Calculated properties

GeSi2O6 [C2/c] / HSE06 / calculated lowest direct bandgap: 6.82 eV / calculated E_g^SOC: 6.63 eV
BaSnS2 [P21/c] / r2SCAN / calculated density: 4.48 g cm⁻³ / ΔE vs. competing phases: -19 meV/atom / energy of cohesion: 4.31 eV/atom [measured: density 4.6298 g/cm³ (monoclinic, from X-ray cell)]
orthorhombic Sr3InP3 [Pnma, orthorhombic] / r2SCAN+rVV10 / net magnetization: 0.0 μ_B/atom
tetragonal AgCuAl2Se4 [I-4, tetragonal] / r2SCAN / net magnetization: 0.0 μ_B/atom